DFT results

compound  space group  case  method  remark  result
fluorinated bixbyite In2O3(111), with 3.4 F per nm²  -  reaction In* + F* + Zn(C2H5)2(g) → In(C2H5)* + ZnF(C2H5)(g) at a top In atom (originally bonded to 3 O and 3 F), 1.78 nm² cell  RPBE//r2SCAN+rVV10  not checked against measurements; a state may be metastable  reaction energy ΔE for taking up the ligand 0.90 eV
amorphous Ga-Zn oxide (Ga:Zn = 2:1)  -  Zn atom (bonded to 4 O at 1.90 to 2.08 Å), defect-free, quenched sample 1  HSE06 on r2SCAN geometries  such values missed their lab check; a learned potential made the glass  ⁶⁷Zn quadrupole coupling C_Q (eQV_zz/h) -16.4 MHz
3C-SiC  -  pair made of a N-for-C substitution and a missing C atom (NC–VC), 3C polytype, charge 0, spin 1/2, about Cs symmetry, nucleus: N with 3 Si at 1.79 to 1.80 Å, part of the defect, 3.63 Å from the atom with the most spin  DD-PBE0 on HSE06 geometries  -  ¹⁴N Fermi contact hyperfine constant -2.28 MHz; axial part b of the ¹⁴N hyperfine interaction (A∥ = a_iso + 2b) -0.15 MHz; ¹⁴N nuclear quadrupole coupling constant -2.03 MHz; spin density integrated over the atom's Voronoi cell -0.005 electrons
gaseous TaI  -  name: tantalum monoiodide  PBE0-D3(BJ)//ωB97X-D3(BJ)  a ground state's spin is unsure  electronic energy difference (triplet minus quintet) 0.29 eV
2H-AlN  -  Hg-for-Al substitution (HgAl), most stable configuration of each charge state  DD-r2SCAN  not checked against measurements  relaxation volume of the defect with charge +1, electron chemical potential at the VBM 11.4 Å³; charge-state +1 relaxation volume, Fermi level pinned to the conduction band edge 18.4 Å³; dΔE_f/dε for (001) in-plane biaxial strain (positive in tension), q = +1, εF = 0 at the VBM -146 meV/%; dE_f/dε for uniaxial stress ∥ [100] (ε > 0 in tension, q = +1, EF = E_VBM, min. over orientations) -103 meV/%; formation energy change per unit tensile strain under [100] uniaxial stress, highest value over orientations, q = +1, EF at the valence band maximum -26 meV/%
anion dissociation (GeCl3(OSiH3)⁻ → GeCl2(OSiH3)⁻ + Cl, gas phase)  -  -  ωB97M-V//ωB97X-D3(BJ)  not checked against measurements  dissociation energy (T = 0 K) 1.89 eV
amorphous In-Zn oxide (In:Zn = 1:3)  -  Zn atom (bonded to 4 O; 2.47 Å from the defect) at interstitial H (charge -1; as a hydroxyl; nearest metals In at 2.4 Å, Zn at 2.5 Å, Zn at 2.6 Å, Zn at 2.8 Å and Zn at 2.9 Å)  DFT (r2SCAN)  not checked against measurements; a learned potential made the glass; it may ionize in a larger cell; metals trap two of the electrons, and in HSE06 such forms are almost never as stable as charge +1; includes a lasting rearrangement of the glass; without the cell's charged background, about 0.2 eV higher per unit of positive charge; with the core hole its sign may differ  Zn 1s binding energy shift in the initial-state approximation, relative to the Zn mean in the pristine film 0.24 eV; change in the atom's initial-state Zn 1s binding energy on introducing the defect -0.01 eV
isolated Al⁰–Se⁰ atom pair  -  lowest state found, φ defined by V(r) = (Z_1Z_2e²/4πε_0r)φ(r)  scalar-relativistic r2SCAN  not checked against measurements; the basis may hold a barely bound electron too tightly  screening function φ(0.6 Å) 0.0490
(11-20) 4H-SiC with a nitrided SiO2 dielectric  -  model's 2 Si atoms bonded to three O and one C in the amorphous SiO2 in a stack  PBEsol on HSE06 geometries  atoms' shifts narrowly missed their lab check; one small model of the interface; the frozen core made Si's shifts 12% too large in test molecules; includes this model's interface dipole  mean initial-state Si 2p binding-energy shift (relative to the mean line inside the 4H-SiC) 0.97 eV; lowest initial-state Si 2p binding-energy shift (relative to the mean line inside the 4H-SiC) 0.96 eV; highest initial-state Si 2p binding-energy shift (relative to the mean line inside the 4H-SiC) 0.98 eV
gaseous TaCl4(acac)  -  name: (acetylacetonato)tetrachlorotantalum  B2GP-PLYP-D3(BJ)//ωB97X-D3(BJ)  not checked against measurements  vertical ionisation energy (VIE) 9.61 eV; adiabatic ionization energy 8.98 eV; E(neutral) − E(anion) with both at the neutral equilibrium geometry 1.84 eV; AEA 2.29 eV; vertical detachment energy (VDE) of the anion 2.60 eV
gas-phase dissociative electron attachment e⁻ + SiMeCl2 → SiCl2 + CH3⁻  -  -  B2GP-PLYP-D3(BJ)//ωB97X-D3(BJ)  not checked against measurements  Eth (thermochemical, 0 K) 2.08 eV
tantalum nickel silicide Ta3Ni2Si  No. 227  structure optimized with r2SCAN  DFT-PBEsol  -  areal ballistic conductance for transport normal to the (001) plane 0.275 ×10¹⁵ S/m²; areal ballistic conductance for transport normal to the (110) plane 0.286 ×10¹⁵ S/m²; areal ballistic conductance for transport normal to the (111) plane 0.291 ×10¹⁵ S/m²
Si22C22O33H66 model of organosilicate glass (SiCOH) with a methyl-to-silicon ratio of 1  -  reaction Si-CH3 + NH3 → Si-NH2 + CH4 of one molecule with one Si-CH3 bond, scissile bond of 1.84 Å chosen to give a low-energy transition structure, attacked Si center bearing 3 O and 1 C, departing C bearing 3 H and 1 Si, angled 111°, 111° and 112° from that bond  rev-vdW-DF2 on r2SCAN+rVV10 geometries  not checked against measurements; the glass is a bond-switching model  energy of the pre-reaction complex relative to the gas-phase molecule and the bare glass -0.25 eV
the reaction CCC* → C2* + C* on Al/Sc-terminated Al3Sc(111)  -  -  harmonic transition-state theory on optB88-vdW//rev-vdW-DF2  the same calculation in rev-vdW-DF2 missed its lab check on barriers; an adsorbed atom has sunk below the surface; the surface itself rearranges  300 °C reverse rate constant per site at unit coverages, log10(k/s⁻¹) -1.0
non-polar orthorhombic (Pbcn) HfO2 with Zr on 50% of the cation sites, with the dopants filling adjacent cation planes in turn, normal to the polar phase's c axis  -  stress-free, Hf16Zr16O64 cell  r2SCAN+rVV10  not checked against measurements  ΔE relative to the polar Pca2_1 phase 87.9 meV per formula unit
methyl-functionalized amorphous SiO2 (model of SiOCH) with 2.8 Si-CH3/nm² and 1.4 OH/nm²  -  reaction O-[C3H9Si]* + TaCl5 → O-TaCl4* + [C3H9Si]Cl at a full inhibitor layer of (dimethylamino)trimethylsilane (bound by SiMe3(NMe2) + H* → SiC3H9* + C2H7N; 0.7 per nm²), in-plane cell area 1.45 nm²  optB88-vdW//r2SCAN+rVV10  not checked against measurements; one patch of a glass that a learned potential made; the slab may have a lower form  energy of the transition state with respect to the separated reactants 1.01 eV; barrier height measured from the adsorbed state 1.72 eV; reaction energy from the separated reactants to the adsorbed products -0.85 eV; overall reaction energy, separated reactants to separated products -0.15 eV
rutile TiO2 with 1 Ta for Ti and 1 N for O in 16 formula units  -  lowest arrangement found, stress-free, space group Cm, the ideal rutile cell's axes a ≤ b, single domain at 0 K and fixed strain  r2SCAN+rVV10 with PBEsol's Born charges and ε∞  this method missed its lab check; functionals disagree on how polar it is; the cell is polar, so this may be a frozen ferroelectric's response; undoped rutile TiO2 comes out much too soft  large-signal permittivity along c over ±1 MV/cm 264; P_ind (1 MV/cm, c axis, stiffer polarity) 22.62 μC cm⁻²; capacitive energy density on charging to 1 MV/cm along +c or −c, whichever is dielectrically stiffer 9.61 J/cm³; field-induced polarisation along c at 1 MV/cm, softer sense 23.97 μC cm⁻²; stored energy density at 1 MV/cm along c (softer field polarity) 10.16 J/cm³
bare Al(111)  -  C atom (bonded to H and 2 C) of intact adsorbed acetylacetone (enol), coverage 0.91 per nm²  r2SCAN on r2SCAN+rVV10 geometries  -  Bader charge on C in the ground state 0.06 e; Bader charge of C with the core hole (hole charge included) -1.27 e; adsorbate's uptake of Bader electrons in response to core ionisation (overstates the charge transfer) 0.48
reaction Rh(CH2CHCHCH2)(Cp)* + O* → Rh(CH2CHCCH2)(Cp)* + OH* on Rh(211)  -  -  optB88-vdW//rev-vdW-DF2  this method puts whole depositions too far uphill  ΔE_rxn (species adsorbed separately) -0.76 eV
gas-phase dissociative ionization e⁻ + SiEt2 → SiEt + C2H5⁺ + 2 e⁻  -  -  B2GP-PLYP-D3(BJ)//ωB97X-D3(BJ)  not checked against measurements  Eth (thermochemical, 0 K) 10.98 eV
the aqueous oxidation of the Ge-Ge bond of GeH(GeH3)(OH)-GeH3 (a cluster model of germanium) by HO2⁻  -  3 further explicit waters, etchant at 1 mol/L, an alternative to the lowest path found, multistep oxidation  ωB97M-V/SMD//B3LYP-D4  this method missed its lab check; rough, as a constrained structure stands in for a saddle; ωB97M-V's barriers for Ge and SiGe are far above those from measured etch rates  ΔG‡(25 °C, largest rise from reactants or any earlier minimum) 88.6 kJ mol⁻¹
an isolated pair of neutral Si and Lu atoms  -  lowest electronic state found, classical scattering by the repulsive part of the potential, by centre-of-mass energy  scalar-relativistic MP2  not checked against measurements  transport cross-section σtr at E = 100 eV 3.92 Å²; transport cross-section σtr at E = 300 eV 2.38 Å²; transport cross-section σtr at E = 1000 eV 1.22 Å²
otherwise H-covered Ge(001)-2×1, with its top layer of Si  -  band of the antisymmetric stretch of H bonded to two Si (one mode per cell) at the reacting site after the step Cl* + H* → HCl(g) (with both atoms from the first of two neighbouring top atoms that aren't dimerised (SiH-Cl and SiH-H); each site atom also has an outer H), 2.6 nm² per periodic cell  rev-vdW-DF2  not checked against measurements; the product may have lower forms  out-of-plane IR intensity per cell 1.4 km/mol
reaction MoH(Cp)* → Mo(Cp)* + H* on Mo(111)  -  -  rev-vdW-DF2  this method missed its lab check  energy barrier for the surface reaction from the adsorbed initial state 0.13 eV